| crystal | case | method | boron–oxygen separation along the bond to the leaving group [Å] | magnitude of the imaginary frequency ν‡ [cm⁻¹] |
|---|---|---|---|---|
| second transition state in the aqueous cleavage of the B-O bond of B(OH)2-OSi(OH)3 (a cluster model of borosilicate glass) by water | 2 further explicit waters, in pure water, associative path; at this point: 3 H transfers | B3LYP-D4/C-PCM | 1.593 | 615 |